Calculated properties

| compound | system | functional | remark | C_Q(¹⁷O) [MHz] |
|---|---|---|---|---|
| amorphous InGaZnO4 (cooled at 270 K/ps) | O atom (bonded to 2 In, 1 Ga and 1 Zn; 3.54 Å from the defect) at an O vacancy (charge 0; the missing O was bonded to 2 In and 1 Ga; nearest metals In at 1.7 Å, In at 1.8 Å, Ga at 2.4 Å, Ga at 3.5 Å and In at 3.7 Å) | HSE06 on r²SCAN geometries | such values missed their lab check; a learned potential made the glass; includes a lasting rearrangement of the glass | 2.69 |